Computed values

With PBEsol, we obtain for As₂Lu₆Mn [P6̄2m] a density of states within about 0.2 eV of the Fermi level of 0.668 states/eV per atom and a largest spin moment on one atom of 0.799 μB. Calculations on NiAs-type IrSn [P6₃/mmc] (at a pressure of 12 GPa) with r2SCAN yield a density of states within about 0.2 eV of the Fermi level of 0.342 states/eV per atom and a mean Fermi velocity of 8.805 10⁵ m/s.